First-principles data

| Formula | Space group | Theory | Result |
|---|---|---|---|
| K5InBr6 | C2/m | r2SCAN+rVV10 shifted to the HSE06 gap | direct-transition absorption onset at α = 1 × 10⁴ cm⁻¹ 4.32 eV; theoretical offset of the absorption onset above the band gap 0.02 eV; direct-transition absorption onset at α = 10 × 10⁴ cm⁻¹ 4.55 eV; direct-transition absorption coefficient α(589 nm) 0.00 per μm; ideal solar cell efficiency η (thickness L = 0.5 μm, direct absorption) 0.0 % |
| Y5Pd2Bi | I4/mcm | DFT (r2SCAN) | Bader partial charge averaged over Y sites 1.40 e; Bader partial charge averaged over Pd sites -2.31 e; Bader partial charge averaged over Bi sites -2.14 e |
| NaYCo2F8 | Cmmm | r2SCAN+U | theoretical minimum vertical gap between the valence and conduction bands 3.88 eV |
| Cr2Ni3Rh3 | Pmmm | DFT (r2SCAN) | reflectance at 450 nm 71 %; reflectance at 550 nm 70 %; reflectance at 633 nm 67 %; reflectance at 650 nm 66 % |
| C9H7FN2O | P212121 | r2SCAN+rVV10 | density-of-states mass of conduction electrons 9.8 m₀; conduction-band effective DOS at room temperature 7.7e+20 cm⁻³; ΔE to next CB 0.00 eV; effective mass (holes) 3.8 m₀; mdh* 7.4 m₀; valence-band effective DOS at room temperature 5e+20 cm⁻³ |
| Ag2MnPdCl6 | R3 | r2SCAN+U | average electron effective mass 1.80 m₀ |
| C12H9AgN4O3 | P-1 | r2SCAN+rVV10 shifted to the HSE06 gap | direct-transition absorption onset at α = 1 × 10⁴ cm⁻¹ 3.53 eV; theoretical offset of the absorption onset above the band gap 0.05 eV; direct-transition absorption onset at α = 10 × 10⁴ cm⁻¹ 4.03 eV; direct-transition absorption coefficient α(589 nm) 0.00 per μm; ideal solar cell efficiency η (thickness L = 0.5 μm, direct absorption) 1.1 % |
| K2UNp2S6 | C2/m | r2SCAN+rVV10 | valence-band effective DOS at room temperature 6.1e+20 cm⁻³; spacing between the uppermost valence band and the next one of like spin 0.08 eV; energy spacing ΔE between the α- and β-spin valence-band tops 0.03 eV |
| Na2HgTe2 | Ibam | hybrid DFT (HSE06) | theoretical minimum vertical gap between the valence and conduction bands 1.70 eV; theoretical energy gap including spin-orbit interaction 1.04 eV; theoretical Eg^dir (with SOC) 1.47 eV |
| Sr2ScPt3As4 | P-4m2 | DFT (r2SCAN) | strontium electric field gradient (Vzz) -0.61 ×10²¹ V/m²; strontium electric field gradient (EFG) asymmetry parameter 0.93; unsigned quadrupole coupling constant (QCC) of Sr 4.47 MHz; position of the highest-frequency peak in the strontium NQR spectrum 0.690 MHz; scandium electric field gradient (Vzz) 1.68 ×10²¹ V/m²; scandium electric field gradient (EFG) asymmetry parameter 0.00 |
| ZrWCr | Imma | DFT (r2SCAN) | shear modulus G 65.7 GPa; Young modulus 173 GPa; Poisson ratio 0.32; density 10.6 g/cm^3; bulk modulus −V(∂P/∂V) 151 GPa; AU 0.24 |
| Mg6Bi2N | Fm-3m | DFT (r2SCAN) | V/N 20.5 Å^3/atom |
| LiIrGe | P4/nmm | DFT (r2SCAN) | ħω_p (intraband, unscreened) 3.24 eV; minimum unscreened plasma energy over polarizations 1.81 eV; lowest plasmon energy 17.62 eV; absorptance averaged over the solar spectrum in the opaque limit 55 %; daylight transmission at 10 nm thickness 20 %; width of the hyperbolic region 0.08 eV |
| BiCu3Ni4O12 | Im-3 | r2SCAN+U | plasma frequency ωp 2.42 eV; root-mean-square Fermi velocity 3.43 ×10⁵ m/s; ρ·λ 32.5 ×10⁻¹⁶ Ω m²; charge-current spin polarization Pj 100 % |
| Mo2N3 | Cm | DFT (r2SCAN) | reflectance at 450 nm 43 %; reflectance at 550 nm 44 %; reflectance at 633 nm 45 %; reflectance at 650 nm 45 % |
| Tl4CdI6 | P4/mnc | r2SCAN+rVV10 shifted to the HSE06 gap | static index of refraction (electronic only) 2.50; ε∞ 6.24; refractive index at a wavelength of 589 nm 2.70; birefringence Δn at long wavelengths 0.021; Δn(589 nm) 0.027; direct-transition absorption onset at α = 1 × 10⁴ cm⁻¹ 3.15 eV |